crystal; space group; system; theory; remark; specific surface energy [J m-2]
NiZnAl4; I41/amd; (110) surface, 6.1 Å film; r2SCAN; -; 1.43
(110)-oriented Ta5Nb4Pd surface; P4/mmm; film thickness 9.3 Å; rev-vdW-DF2; doubtful: it includes the strain energy of another functional's geometry; 2.47